## TiMo5Al2 (R-3m), neutral Mo vacancy (next to 4 Al, 9 Mo and 1 Ti), 32-atom cell, from the pure elements
r²SCAN+SOC results
remark: doubtful: it includes the strain energy of another functional's geometry
formation energy: 0.56 eV

## tetragonal Al$_2$Ni$_2$PtCo (P4mm), point defect Zn$_{\mathrm{Co}}$, 1 in 4
r2SCAN results
remark: doubtful: the result may have an error that comes from the set-up or the analysis
mean distance from the doped site to its 13 nearest neighbours: 2.711 Å

## K2TiF5 (Immm), (100) surface, 8.0 Å film
HSE06 results
electron affinity: 0.91 eV

## ZrAuIn (P63mc), (11-20) surface, 11.4 Å film
r2SCAN results
mean distance to the nearest neighbour: 2.760 Å
distance between the film's outermost nuclei: 9.796 Å
shortest distance between two atoms: 2.690 Å

## cubic zinc telluride, point defect Zr$_{\mathrm{Zn}}$, 1 in 16
PBEsol results
substitution energy: 1.42 eV

## tetragonal Rh$_4$MnHf$_5$ (P4/mmm)
r2SCAN results
remark: doubtful
density of states within about 0.2 eV of the Fermi level: 0.728 states/eV per atom

## rhombohedral Sn$_2$Te$_2$Se (R$\bar{3}$m), 2D sheet, 2 layers
rVV10 results
remark: doubtful: the k-mesh, or the interpolation on it, may be too coarse
density of states within about 0.2 eV of the Fermi level: 0.542 states/eV per atom

## rhombohedral CsClF$_6$ (R$\bar{3}$)
SevenNet-l3i5 (machine-learned potential) results
bulk modulus: 12 GPa

## Hf2CSn (R3m), (11-20) surface, 4.9 Å film
HSE06 results
remark: doubtful: it includes the strain energy of another functional's geometry
surface energy: 2.20 J/m2

## trigonal SrBa (P$\bar{3}$m1)
PBEsol results
volume: 54.9 Å³/atom

## orthorhombic Mn$_2$PAs (Pmn2$_1$)
PBEsol results
formation energy: -0.52 eV/atom

## RbAg2AuSe2 (C2/m)
PBEsol results
volume: 29.2 Å³/atom

## monoclinic Ni$_4$PtCoFe$_6$ (Cm)
HSE06 results
remark: doubtful: the cells may be in different spin or electronic states, so their differences needn't come from the stated change
density of states within about 0.4 eV of the Fermi level: 0.359 states/eV per atom
spin polarisation near the Fermi level: -40.47 %
largest spin moment on one atom: 3.377 μB

## Ba2LuScAu2Te6 (C2/m)
PBEsol results
shear modulus (Hill average): 19.71 GPa
Young's modulus (Hill average): 51.33 GPa
highest zone-centre vibration of the computed cell: 198.6 cm⁻¹
Poisson's ratio (Hill average): 0.302
longitudinal speed of sound in a polycrystal: 2.996 km/s
transverse speed of sound in a polycrystal: 1.594 km/s

## La3NiSi3 (Imm2)
HSE06 results
calculated band gap: 0.00 eV

## Y4CoAg (C2/c), (100) surface, 8.1 Å film
PBEsol results
remark: doubtful: the cells may differ in a second way, such as a distortion that only some of them made, so their differences needn't come from the stated change
surface energy: 1.14 J/m2

## tetragonal BiSn$_5$In$_2$Ni$_4$ (P$\bar{4}$2m)
r2SCAN results
density of states within about 0.4 eV of the Fermi level: 0.405 states/eV per atom
energy of mixing from Ni2InSn3 and Ni2InBi3 in the P42/mcm structure: 22.99 meV/atom

## trigonal La$_2$BaSe$_3$ (P$\bar{3}$m1)
AM05 results
density of states within about 0.2 eV of the Fermi level: 0.447 states/eV per atom

## monoclinic Al$_2$InNAs$_2$ (010) (Cm), 7.5 Å film
HSE06 results
remark: doubtful: it includes the strain energy of another functional's geometry
surface energy: 0.47 J/m2

## Cd4SnS3Te2 (R3m), (11-20) surface, 8.3 Å film
BEEF-vdW results
ionization potential: 5.44 eV

## rhombohedral cadmium sulfide (CdS) (R3m), (11$\bar{2}$0) surface plane, 8.2 Å film
GAM results
electron affinity: 4.08 eV
observed: CdS (P63mc): electron affinity 4.5 eV

## tetragonal La$_2$Mg$_2$Sb$_2$N (001) (I4/mmm), 8.0 Å film
r2SCAN results
density of states within about 0.2 eV of the Fermi level: 0.325 states/eV per atom

## vacancy-ordered double perovskite cesium hexabromostannate (111), 12.5 Å film
PBE0@PBE results
electron affinity: 4.05 eV

## tetragonal GaRuSr$_2$N (P4/mmm), point defect V$_{\mathrm{N}}^{×}$, 30-atom cell, from the pure elements
HSE06 results
remark: doubtful: it includes the strain energy of another functional's geometry
formation energy: 3.39 eV